- tetragonal Cs2NiI4 (P4/mmm, No. 123): r2SCAN+rVV10 density 4.07 g/cm³, energy above competing phases 150 meV/atom, cohesive energy 2.78 eV/atom